Simulation summary

According to DFT (r2SCAN), a neutral O vacancy in CuCo2O4 in Fd-3m (28-atom cell) has a mean outward NN displacement Δr around the defect of 0.023 Å and a largest atomic shift in the host crystal of 0.144 Å. According to hybrid DFT (HSE06), a neutral O vacancy (next to 1 Mg, 2 Sn and 1 Zn) in magnesium tin zinc oxide Mg2SnZnO4 in Pm (32-site supercell) has a mean outward NN displacement Δr around the defect of -0.107 Å and a largest atomic shift in the host crystal of 0.327 Å. According to DFT (r2SCAN), a neutral Ca vacancy in calcium magnesium fluoride CaMgF4 in C2/c (24-site supercell) has a mean outward NN displacement Δr around the defect of 0.176 Å and a largest atomic shift in the host crystal of 0.475 Å. At the DFT (r2SCAN) level, a neutral La vacancy (next to 2 In and 10 La) in La7In intermetallic in Fm-3m (32-site supercell) shows a mean outward NN displacement Δr around the defect of -0.145 Å and a largest atomic shift in the host crystal of 0.228 Å. According to DFT (r2SCAN), a neutral B-on-Ni antisite in Y2IrNiB2N2 in P-4m2 (32-atom cell) has a mean outward NN displacement Δr around the defect of 0.065 Å and a largest atomic shift in the host crystal of 0.169 Å. According to DFT (r2SCAN), a neutral Co vacancy (site 1 of 2) in strontium cobalt oxide SrCo4O8 in R-3m (26-site supercell) has a mean outward NN displacement Δr around the defect of 0.125 Å and a largest atomic shift in the host crystal of 0.145 Å. According to DFT (r2SCAN), a neutral Ge-on-As antisite in BaPd2GeAs in I4/mmm (30-site supercell) has a mean outward NN displacement Δr around the defect of -0.019 Å and a largest atomic shift in the host crystal of 0.069 Å. At the DFT (PBEsol) level, a neutral Sn vacancy in scandium tin fluoride ScSnF5 in C2/c (28-site supercell) shows a mean outward NN displacement Δr around the defect of 0.255 Å and a largest atomic shift in the host crystal of 1.124 Å. At the DFT (r2SCAN) level, a neutral Si vacancy (next to 2 Mo, 5 Si and 3 Ta) in tantalum molybdenum silicide TaMo2Si6 in C222 (36-site supercell) shows a mean outward NN displacement Δr around the defect of -0.036 Å and a largest atomic shift in the host crystal of 0.133 Å. At the DFT (r2SCAN) level, a neutral Rh vacancy (site 2 of 3) in Rh5Ni2 intermetallic in I4/mmm (35-site supercell) shows a mean outward NN displacement Δr around the defect of -0.042 Å and a largest atomic shift in the host crystal of 0.069 Å. At the DFT (r2SCAN) level, a neutral Pt vacancy in NbPtCu in P-6m2 (36-atom cell) shows a mean outward NN displacement Δr around the defect of -0.164 Å and a largest atomic shift in the host crystal of 0.847 Å. At the DFT (r2SCAN) level, a neutral Cr-on-N antisite in chromium nitride Cr3N in P312 (24-site supercell) shows a mean outward NN displacement Δr around the defect of 0.291 Å and a largest atomic shift in the host crystal of 0.377 Å. According to DFT (r2SCAN), a neutral Mo-on-Hf antisite in Hf2MoFe3 in R-3m (24-atom cell) (remark: not the ground state) has a mean outward NN displacement Δr around the defect of -0.021 Å and a largest atomic shift in the host crystal of 0.095 Å. At the DFT (r2SCAN) level, a neutral Cu-on-Ir antisite in NbIrCu4 intermetallic in F-43m (24-site supercell) shows a mean outward NN displacement Δr around the defect of 0.002 Å and a largest atomic shift in the host crystal of 0.071 Å. At the DFT (r2SCAN) level, a neutral Cl vacancy (site 1 of 3) in thallium zinc chloride TlZnCl3 in Cc (30-site supercell) shows a mean outward NN displacement Δr around the defect of -0.394 Å and a largest atomic shift in the host crystal of 1.206 Å. At the DFT (r2SCAN) level, a neutral Te vacancy (site 3 of 3) in palladium gold telluride Pd3AuTe8 in C2/m (36-site supercell) shows a mean outward NN displacement Δr around the defect of 0.087 Å and a largest atomic shift in the host crystal of 0.198 Å.